Simulation summary

At the r2SCAN+rVV10 level, Rb$_{2}$Ni$_{2}$PtSe$_{4}$ in Fmmm, #69 shows a number of electrons in occupied 4p states per Se atom of 4.6 and a centre of gravity of the occupied Se 4p states with respect to the top of the valence band of -3.49 eV. At the r2SCAN+rVV10 level, BaYBr$_{4}$ in C2/c, #15 shows a number of electrons in occupied 5p states per Ba atom of 5.7, a mean energy of the filled barium 5p states measured from the Fermi level of -16.08 eV, a number of electrons in occupied 4d states per Y atom of 1.8, a mean energy of the filled yttrium 4d states measured from the Fermi level of -4.15 eV, a number of electrons in occupied 4p states per Br atom of 5.6 and a mean energy of the filled bromine 4p states measured from the Fermi level of -6.27 eV. According to r2SCAN meta-GGA, Ag$_{6}$TeS$_{2}$ in C2/c, #15 has a number of electrons in occupied 4d states per Ag atom of 9.8, a centre of gravity of the occupied Ag 4d states with respect to the top of the valence band of -4.20 eV, a number of electrons in occupied 5s states per Te atom of 1.9, a centre of gravity of the occupied Te 5s states with respect to the top of the valence band of -11.54 eV, a number of electrons in occupied 5p states per Te atom of 4.7 and a centre of gravity of the occupied Te 5p states with respect to the top of the valence band of -3.00 eV. According to r2SCAN meta-GGA, Co$_{4}$Ni$_{5}$ in I4/mmm, #139 has a number of electrons in occupied 3d states per Co atom of 7.7, a mean energy of the filled cobalt 3d states measured from the Fermi level of -3.02 eV, a number of electrons in occupied 3d states per Ni atom of 8.8 and a mean energy of the filled nickel 3d states measured from the Fermi level of -2.38 eV. At the r2SCAN+rVV10 level, C$_{18}$H$_{12}$O$_{14}$Yb$_{2}$ in P$\bar{1}$, #2 shows a number of electrons in occupied 2p states per C atom of 2.5, a centre of gravity of the occupied C 2p states with respect to the top of the valence band of -4.62 eV, a number of electrons in occupied 2p states per O atom of 4.7 and a centre of gravity of the occupied O 2p states with respect to the top of the valence band of -3.35 eV. According to r2SCAN meta-GGA, PrPt$_{4}$In in F$\bar{4}$3m, #216 has a number of electrons in occupied 5p states per In atom of 1.8 and a mean energy of the filled indium 5p states measured from the Fermi level of -4.10 eV. At the r2SCAN+rVV10 level, Tl2CdSiSe4 in I-42m shows a number of electrons in occupied 4p states per Se atom of 4.6 and a centre of gravity of the occupied Se 4p states with respect to the top of the valence band of -2.31 eV. At the r2SCAN meta-GGA level, Rb$_{7}$Au$_{5}$O$_{2}$ in Immm, #71 shows a number of electrons in occupied 4p states per Rb atom of 6.0, a centre of gravity of the occupied Rb 4p states with respect to the top of the valence band of -11.44 eV, a number of electrons in occupied 5d states per Au atom of 9.8, a centre of gravity of the occupied Au 5d states with respect to the top of the valence band of -2.88 eV, a number of electrons in occupied 2p states per O atom of 5.3 and a centre of gravity of the occupied O 2p states with respect to the top of the valence band of -1.73 eV.